| crystal | symmetry | case | theory | remark | result |
|---|---|---|---|---|---|
| Mg2TiNbIr2Zn2 | P-4m2 | - | r2SCAN | - | density 9.509 g/cm³; mean distance to the nearest neighbour 2.692 Å; lattice constant a 4.436 Å; lattice constant c 6.252 Å; mean distance from the Nb site to its 8 nearest neighbours 2.727 Å |
| C$_{2}$H$_{12}$F$_{6}$N$_{6}$Ti | C2/m, No. 12 | under 8 GPa pressure | r2SCAN+D3(BJ) | - | density 2.407 g/cm³; mean distance to the nearest neighbour 1.231 Å; shortest distance from F to its first shell of neighbours 1.747 Å; longest distance from F to its first shell of neighbours 2.084 Å; change in volume -23.75 % |
| hafnium zinc oxide Hf$_{3}$ZnO | Cmcm, No. 63 | - | r2SCAN | - | density 12.67 g/cm³; mean distance to the nearest neighbour 2.358 Å; lattice constant a 3.351 Å; lattice constant b 11.06 Å; lattice constant c 8.726 Å; mean distance from the Zn site to its 6 nearest neighbours 2.768 Å |
| CaCd2SSe2 | Imm2 | - | HSE06 | - | density 4.234 g/cm³; mean distance to the nearest neighbour 2.647 Å; lattice constant a 4.360 Å; lattice constant b 4.406 Å; lattice constant c 18.58 Å; mean distance from the Ca site to its 4 nearest neighbours 2.764 Å |
| As1 Cr2 Ir1 O8 | Cmmm, No. 65 | - | r2SCAN | doubtful | density 6.994 g/cm³; mean distance to the nearest neighbour 1.882 Å; lattice constant a 6.260 Å; lattice constant b 6.354 Å; lattice constant c 5.958 Å; mean distance from the As site to its 6 nearest neighbours 1.850 Å |
| Ca-Ag compound Ca$_{2}$Ag | Pnma, No. 62 | - | r2SCAN | - | density 3.128 g/cm³; mean distance to the nearest neighbour 3.013 Å; lattice constant a 6.205 Å; lattice constant b 4.398 Å; lattice constant c 14.63 Å; shortest distance from Ag to another atom 2.824 Å |
| Al2F3 | C2/m | - | r2SCAN | - | density 2.209 g/cm³; mean distance to the nearest neighbour 1.811 Å; lattice constant b 3.623 Å; lattice constant c 6.996 Å; β of the conventional cell 105.3 °; mean distance from the Al site to its 5 nearest neighbours 2.207 Å |
| Ba2 S2 Se2 Sn1 | P2$_{1}$/m, No. 11 | - | HSE06 | - | density 4.551 g/cm³; mean distance to the nearest neighbour 2.637 Å; lattice constant a 7.266 Å; lattice constant b 7.310 Å; lattice constant c 8.918 Å; β of the conventional cell 108.6 ° |
| BaCaHgP2 | P1, no. 1 | P1 order with 64% unlike pairs | r2SCAN | - | density 5.338 g/cm³; mean distance to the nearest neighbour 2.780 Å; lattice constant a 8.654 Å; lattice constant b 8.683 Å; lattice constant c 8.692 Å |
| cobalt palladium oxide CoPdO$_{3}$ | R3c, No. 161 | R3 ordered phase, 100% dissimilar pairs | r2SCAN | - | density 7.171 g/cm³; mean distance to the nearest neighbour 1.924 Å |
| Cd2 S3 Se3 Zn4 | P1, No. 1 | - | r2SCAN | - | density 4.957 g/cm³; mean distance to the nearest neighbour 2.405 Å; lattice constant a 6.898 Å; lattice constant b 6.962 Å; lattice constant c 6.967 Å; mean distance from the Zn site to its 4 nearest neighbours 2.397 Å |
| Co-Ni compound CoNi$_{7}$ | Fm$\bar{3}$m, No. 225 | -1% biaxial strain parallel to (001) | PBEsol | - | density 9.487 g/cm³; mean distance to the nearest neighbour 2.423 Å; shortest distance from Co to its first shell of neighbours 2.423 Å; longest distance from Co to its first shell of neighbours 2.449 Å; strain normal to the (001) plane 1.131 % |
| Ag1 Ge1 Li1 Te4 Zn1 | I$\bar{4}$, No. 82 | - | r2SCAN | - | density 5.287 g/cm³; mean distance to the nearest neighbour 2.658 Å; lattice constant a 6.086 Å; lattice constant c 12.94 Å; mean distance from the Li site to its 4 nearest neighbours 2.704 Å |
| Pd3Co | P63/mmc | - | r2SCAN | - | density 11.04 g/cm³; mean distance to the nearest neighbour 2.681 Å; lattice constant a 5.426 Å; lattice constant c 4.461 Å; mean distance from the Pd site to its 12 nearest neighbours 2.722 Å |
| Hg2Mg4S3Se3 | P3m1 | - | HSE06 | - | density 4.509 g/cm³; mean distance to the nearest neighbour 2.504 Å; lattice constant a 4.178 Å; lattice constant c 20.25 Å; mean distance from the Mg site to its 4 nearest neighbours 2.530 Å |
| Ba4 O7 Ru2 S1 | C2/m, No. 12 | - | r2SCAN | - | density 6.476 g/cm³; mean distance to the nearest neighbour 2.223 Å; lattice constant a 5.838 Å; lattice constant b 13.58 Å; lattice constant c 5.817 Å; β of the conventional cell 95.21 ° |